We ran r2SCAN+rVV10 on MoF6 adsorbed at the bare (110) facet of RuO2 (not dissociated, surface concentration 0.85E14 cm-2) (remark: this method missed its lab check; the slab's magnetism is unchecked; the slab's magnetism is probably much exaggerated; at best metastable, as a reacted form is lower in r2SCAN+rVV10) and found that its E_ads (negative for stable adsorption) is -2.15 eV. We ran rev-vdW-DF2 on r2SCAN+rVV10 geometries on one H2 molecule on free-standing graphene with a single C vacancy (remark: r2SCAN+rVV10 missed its lab check on the few such cases measured; the molecule can also react with the sheet) and found that its Ead at the equilibrium physisorption distance (negative means bound) is -0.055 eV. When an O atom (bonded to 1 In, 1 Ga and 2 Zn; 2.55 Å from the defect) at an O vacancy (charge +2; the missing O was bonded to 2 In, 1 Ga and 1 Zn; nearest metals Zn at 2.2 Å, In at 2.5 Å, In at 2.6 Å, Ga at 3.0 Å and Ga at 3.3 Å) in low-density amorphous structure of InGaZnO4 at 5.53 grams per cubic centimetre is calculated with DFT (r2SCAN) (remark: not checked against measurements; a learned potential made the glass; includes a lasting rearrangement of the glass; without the cell's charged background, about 0.2 eV higher per unit of positive charge; with the core hole its sign may differ), the O 1s binding energy shift without final-state effects, relative to the O average in the defect-free film is 0.20 eV and the initial-state O 1s core-level binding energy shift relative to the same atom in the defect-free structure is 0.13 eV. We ran r2SCAN+rVV10 on AlMe2Cl adsorbed on bare rutile TiO2(110) (coverage 0.87 per nm², intact) and found that its distortion energy of the surface on adsorption is 0.85 eV, its molecular deformation energy on adsorption is 0.96 eV, its adsorbate-surface interaction energy relative to the deformed fragments is -3.91 eV and its nonlocal correlation contribution to the adsorption energy (dispersion) is -0.40 eV. When Ni_Si in GeSi3 (P-4m2, #115) (chemically ordered alloy, 1c position with a first shell of 4 Si at a mean radius of 2.36 Å) is calculated with DD-RSH-CAM, the distance between Ni and its nearest neighbor Si in the 0 charge state is 2.36 Å, the Ni displacement from the ideal lattice site, charge state 0 is 0.22 Å, the distance between Ni and its nearest neighbor Si in the -1 charge state is 2.36 Å, the Ni displacement from the ideal lattice site, charge state -1 is 0.19 Å, the distance between Ni and its nearest neighbor Si in the -2 charge state is 2.36 Å and the Ni displacement from the ideal lattice site, charge state -2 is 0.16 Å. When gaseous BiH2(CF3) is calculated with PBE0-D3(BJ), the R(Bi-H), central atom-ligand is 1.783 Å, the R(Bi-C), central atom-ligand is 2.310 Å, the q(Bi) of the central atom, IAO is 0.43 e and the Q_Bader of the central Bi is 0.94 e. We ran ωB97M-V//ωB97X-D3(BJ) on the gas-phase dissociation SiMeBr3⁻ → SiBr3 + CH3⁻ (remark: not checked against measurements) and found that its energy change on dissociation at 0 K is 4.58 eV. We ran r2SCAN-D4//ωB97X-D3(BJ) on the IrO2I + I⁺ + 2e⁻ channel in the electron ionization of gas-phase IrO2I2 (remark: not checked against measurements; includes a large, rough spin-orbit shift) and found that its thermochemical threshold at 0 K is 11.24 eV. When B_Ga in GaSb-I (N_defect = 1E+20 cm-3, zero defect charge) is calculated with r2SCAN + T-matrix and Boltzmann transport (remark: this method missed its lab check), the relative reduction in κph (300 K) is 29 % and the increase in thermal resistivity at 300 K is 11 m K/kW. We ran r2SCAN+rVV10 on one N2 molecule in organosilicate glass (SiCOH) with CH3/Si = 1 (Si22C22O33H66 model) (static geometry at the minimum-energy site of one simulation cell, centre 2.29 Å from the closest atom of the guest-free glass, closest contact N···H = 2.69 Å) (remark: the glass is a bond-switching model) and found that its q_Bader(molecule) is -0.01 e, its intramolecular bond distance is 1.112 Å, its maximum displacement d_max of any glass atom is 1.72 Å and its ΔE_strain of the amorphous host is 0.03 eV. When [Cu(H3SiO4)(H2O)5]⁺ in aqueous solution (octahedral, doublet, ligand bound by 1 O, protonated at O ×3; ligand, in any protonation state: silicate) is calculated with B3LYP-D4/C-PCM with 12 explicit outer waters, the ⟨r(Cu–O_lig)⟩ is 1.927 Å, the mean Cu–O(water) bond distance is 2.225 Å, the count of donated hydrogen bonds to outer-sphere water is 11 and the number of solute–outer water hydrogen bonds with the solute as acceptor is 7. We ran r2SCAN + T-matrix and Boltzmann transport on Mo_Al in α-Al2O3 (charge state 0, 3 unpaired spins, isotropic average) (remark: this method missed its lab check; leaves out scattering by the defect's spin or reorientation) and found that its defect concentration for a 10% reduction in lattice thermal conductivity at 300 K is 3e+19 per cm³ and its defect concentration for a 50% reduction in lattice thermal conductivity at 300 K is 5.5e+20 per cm³. We ran ωB97M-V//ωB97X-D3(BJ) on the gas-phase dissociation OSiMe3⁺ (rearranged) → Si(O)Me2 + CH3⁺ (parent molecule: trimethylsiloxyl radical) (remark: not checked against measurements) and found that its energy change on dissociation at 0 K is 4.90 eV. When P42/nmc Hf0.5Zr0.5O2 containing 6.25 cation% Sn and non-compensating O vacancies on 3.12% of the O sublattice (zero stress, one Hf15Zr15Sn2O62 special quasirandom structure (SQS)) is calculated with HSE06 on r2SCAN+rVV10 geometries (remark: not checked against measurements), the calculated Eg (counting any defect levels) is 3.94 eV. We ran r2SCAN+rVV10 on one Na atom on a free-standing octahedral (1T) PtS2 monolayer missing one S atom from the upper face and a nearest S atom from the lower face (as-landed position, N_sheet = 46 with PBC) and found that its ε_HOMO relative to E_vac on the atom's side is -4.94 eV and its LUMO energy referenced to vacuum at the atom-bearing face is -4.36 eV. When the gas-phase reaction Co(MeCp)2 + NH3 → Co(MeCp)(NH2) + MeCpH is calculated with transition-state theory on r2SCAN-D4//PBE0-D3(BJ) (remark: not checked against measurements; the saddle lies below the separated products; a ground state's spin is unsure; the products need a change of spin; the barrier from the reactants' complex may be much higher), the lg(k′/s⁻¹) at 200 °C and 100 Pa coreactant partial pressure, pseudo-first-order is -10.3, the lg(k′/s⁻¹) at 300 °C and 100 Pa coreactant partial pressure, pseudo-first-order is -8.1 and the lg(k′/s⁻¹) at 400 °C and 100 Pa coreactant partial pressure, pseudo-first-order is -6.6.